Simulation summary

compound; symmetry; case; method; remark; result
ordered Mo0.25W0.75Co2; P-4m2; -; DFT (r2SCAN); -; volume 12.3 Å³/atom
TaAu5; P4/mmm; -; PBEsol+SOC; -; density of states within about 0.2 eV of the Fermi level 0.463 states/eV per atom
In3Ga3PSb5; Pmm2; -2.4% biaxial strain parallel to (001); DFT (PBEsol); -; "density of states within about 0.4 eV of the Fermi level 0.392 states/eV per atom; energy relative to the unstrained cell 8.476 meV/atom; mean in-plane stress, positive in tension -0.953 GPa"
Ag2FeCuP2O8; P-4; at the lattice parameters of Ag2FeCuAs2O8; DFT (r2SCAN); -; calculated band gap 0.00 eV
Fe2AlGe; Fmm2; nonmagnetic calculation; BEEF-vdW; doubtful: it includes the strain energy of another functional's geometry; energy relative to the ferromagnetic start 0.36 meV per Fe atom
Ni7Mg; Fm-3m; -; PBEsol+DMFT; -; "largest lasting moment of a d shell in the paramagnet 0.261 μB; largest instantaneous moment of a d shell 1.031 μB; mass enhancement of the quasiparticles 2.142"
C4H6O2; P21/c; -; RS-DDH; -; calculated smallest direct gap 9.357 eV
Si5Ge4Sn; Imm2; at 6 GPa; evGW0@r2SCAN; -; calculated band gap 0.48 eV
ordered Sn0.25Ge0.5Si0.25O2; P-4; -; hybrid DFT (HSE06); -; calculated band gap 5.08 eV
tetragonal pentamolybdenum trisilicide; I4/mcm; +1.5% axial strain in the [110] direction; DFT (LDA); -; density of states within about 0.4 eV of the Fermi level 0.663 states/eV per atom
ordered Cd2Sn0.5Si0.5O4; P2/m; external pressure of 3 GPa; DFT (r2SCAN); -; "longest distance from Sn to its first shell of neighbours 2.068 Å; change in volume -1.764 %"
Zr2Cu3Ga; Fmmm; -; MACE-MPA-0 (machine-learned potential); without LO-TO splitting; highest zone-center phonon 216 cm-1